Compound  Case  Method  Remark  Result
vacuum-separated ZrO2 (011) slab containing 10 cation layers and constructed from the monoclinic structure (space group P21/c)  clean slab  r²SCAN on r²SCAN+rVV10 geometries  not checked against measurements  surface energy (mean of both faces) 1.59 J/m2; energy relative to the bulk monoclinic (P21/c) phase 376.3 meV per cation; magnitude of the difference between its faces' vacuum levels 0.00 eV
vacuum-separated HfO2 (-101) slab containing 8 cation layers and constructed from the monoclinic structure (space group P21/c)  surface loading of 3 H2O for every 35 Å² of each face  one-shot HSE06 on r²SCAN+rVV10 orbitals and geometries  the same calculation in r2SCAN+rVV10 missed its lab check  surface energy (mean of both faces, relative to the crystal and free H2O at 0 K) -0.18 J/m2; energy change from the bare film (per H2O taken up, negative if favorable) -1.196 eV
unsupported (010) nanosheet comprising 6 cationic layers of orthorhombic Pca21-Hf0.5Zr0.5O2  [001] polar axis, layer-by-layer Hf/Zr ordering, peroxide-type O adsorption on both faces (2 added O per face per 27 Å²)  HSE06 on r²SCAN+rVV10 geometries  not checked against measurements  surface energy (mean of both faces, relative to the crystal and free O2 at 0 K) 2.14 J/m2; energy relative to the bulk monoclinic (P21/c) phase and free O2 at 0 K 656.9 meV per cation; energy of the crystal that it was cut from relative to the bulk monoclinic (P21/c) phase 66.5 meV per cation; energy change from the bare film (per O added as a peroxide, taking up O2, negative if favorable) 0.255 eV; magnitude of the difference between its faces' vacuum levels 0.01 eV; change in ionisation energy from the bare film (from the bulk band edge, mean of both faces) 1.85 eV